DFT results

PBEsol on HSE06 geometries gives Nb on Si's site in alpha-quartz SiO2 (P3221) (charge -1, spin 1, about C2 symmetry, nucleus: O with 2 Si at 1.61 to 1.63 Å, 3.4 Å from the atom with the most spin, mean of 2 alike) an isotropic ¹⁷O hyperfine coupling a of -2.95 MHz, an axial ¹⁷O hyperfine coupling b (A∥ = a + 2b) of -0.36 MHz, a quadrupole coupling eQVzz/h of ¹⁷O of -5.19 MHz and a net spin on the atom (in its Voronoi cell) of 0.013 electrons.
HSE06 hybrid DFT predicts that the Cu$_{\mathrm{i}}$ defect in alpha-Al$_2$O$_3$ (R-3c) (charge 0, spin 1/2, about C1 symmetry, nucleus: O with 4 Al at 1.80 to 2.21 Å and 1 Cu at 2.22 Å, 2.21 Å from the atom with the most spin) (remark: this charge is never the stable one) has an isotropic ¹⁷O hyperfine coupling a of -179 MHz, an axial ¹⁷O hyperfine coupling b (A∥ = a + 2b) of -15.3 MHz, a quadrupole coupling eQVzz/h of ¹⁷O of 2.24 MHz, a field-gradient asymmetry η of 0.63, a net spin on the atom (in its Voronoi cell) of 0.107 electrons and a net s spin on the atom (in its PAW sphere) of 0.019 electrons.
DD-PBE0 on HSE06 geometries predicts that the B$_{\mathrm{i}}$ defect in monoclinic HfO$_2$ (P2$_1$/c) (charge +2, spin 1/2, about C1 symmetry, nucleus: O with 4 Hf at 2.08 to 2.27 Å, 2.43 Å from the atom with the most spin) (remark: this charge is never the stable one) has an isotropic ¹⁷O hyperfine coupling a of -34.6 MHz, an axial ¹⁷O hyperfine coupling b (A∥ = a + 2b) of -7.47 MHz, a quadrupole coupling eQVzz/h of ¹⁷O of -1.31 MHz and a net spin on the atom (in its Voronoi cell) of 0.061 electrons.
r²SCAN on HSE06 geometries predicts that the Ag$_{\mathrm{Zn}}$ defect in ZnO (charge +1, spin 1, about Cs symmetry, nucleus: O with 3 Zn at 1.95 to 2.00 Å and 1 Ag at 2.09 Å, 2.09 Å from the atom with the most spin, mean of 2 alike) (remark: in a test radical the isotropic part was over 25% off the all-electron value) has an isotropic ¹⁷O hyperfine coupling a of -15.0 MHz and an axial ¹⁷O hyperfine coupling b (A∥ = a + 2b) of -10.8 MHz.
DD-PBE0 on HSE06 geometries predicts that O$_{\mathrm{i}}$–Si$_{\mathrm{Ga}}$ in ZnGaInO$_4$ (P2/m) (Ga and Zn ordered in rows, charge 0, spin 1/2, about C1 symmetry, nucleus: O with 1 Si at 1.70 Å and 1 Zn at 1.93 Å, part of the defect and with the most spin) (remark: this charge is never the stable one) has an isotropic ¹⁷O hyperfine coupling a of -50.2 MHz, an axial ¹⁷O hyperfine coupling b (A∥ = a + 2b) of -87.4 MHz, a quadrupole coupling eQVzz/h of ¹⁷O of -7.90 MHz and a net spin on the atom (in its Voronoi cell) of 0.519 electrons.
r²SCAN on HSE06 geometries predicts that Ga on Hf's site in HfZrO4 (Pc) (polar orthorhombic phase, Hf and Zr in alternate (001) planes, charge 0, spin 1/2, about C1 symmetry, nucleus: O with 1 Hf at 2.03 Å, 1 Ga at 2.05 Å and 1 Zr at 2.15 Å, 2.55 Å from the atom with the most spin) (remark: a lower, rearranged state exists; in a test radical the isotropic part was over 25% off the all-electron value) has an isotropic ¹⁷O hyperfine coupling a of -18.6 MHz and an axial ¹⁷O hyperfine coupling b (A∥ = a + 2b) of -18.0 MHz.
HSE06 hybrid DFT gives V$_{\mathrm{O}}$–V$_{\mathrm{Hf}}$ in HfSiO$_4$ (I4$_1$/amd) (charge -3, spin 1/2, about Cs symmetry, nucleus: O with 1 Si at 1.63 Å and 2 Hf at 2.12 to 2.26 Å, 1.63 Å from the atom with the most spin, mean of 2 alike) an isotropic ¹⁷O hyperfine coupling a of -38.5 MHz, an axial ¹⁷O hyperfine coupling b (A∥ = a + 2b) of -9.85 MHz, a quadrupole coupling eQVzz/h of ¹⁷O of -3.00 MHz, a field-gradient asymmetry η of 0.83, a net spin on the atom (in its Voronoi cell) of 0.058 electrons and a net s spin on the atom (in its PAW sphere) of 0.005 electrons.